{"formula": "monoclinic HfO2", "sg": "P21/c", "case": "palladium-for-hafnium substitution (Pd_Hf), total magnetic moment 1 μB for q = -1 and 0 μB for q = -2, metastable configuration at q = -2", "xc": "DFT-HSE06", "remark": "a lower electronic state was found; such barriers missed their lab check, and real ones can be far lower", "classical activation energy for electron capture at charge -1, from the CC diagram [eV]": 0.43, "non-radiative electron-capture barrier by Marcus theory, starting from charge state -1 [eV]": 0.38}
{"formula": "4H-SiC", "case": "magnesium-for-silicon substitution (Mg_Si), at a cubic (k) Si lattice site, total spin moment 1 μB in the -1 charge state and 0 μB in the -2 charge state", "xc": "DFT-r2SCAN", "remark": "such barriers missed their lab check, and real ones can be far lower", "classical activation energy for electron capture at charge -1, from the CC diagram [eV]": 1.21, "non-radiative electron-capture barrier by Marcus theory, starting from charge state -1 [eV]": 2.24, "Eb (Marcus), hole capture, q = -2 [eV]": 0.41}